W(110) (bare) against a-Si3N4 terminated by NH2 at 4.3 per nm² and NH at 4.3 per nm², initial uptake of Mo(CO)6 after the inhibitor isopropanol (100 Pa; a layer with a one-molecule gap in each cell wherever it stays), precursor partial pressure 10 Pa by transition-state theory on optB88-vdW//r2SCAN+rVV10 (no better than guessing on published processes) (remark: r2SCAN+rVV10 missed its lab check on sticking probabilities; first steps on ideal surfaces, not a film's selectivity; one patch of a glass that a learned potential made; the slab has a lower form; this approach missed its lab check on selectivity; uptake on Si3N4 is rough; uptake on W(110) is rough) -> base-10 logarithm of the uptake rate on W(110) relative to Si3N4 at 150 °C 0.7, base-10 logarithm of the uptake rate on W(110) relative to Si3N4 at 250 °C 0.2, base-10 logarithm of the uptake rate on W(110) relative to Si3N4 at 350 °C -0.1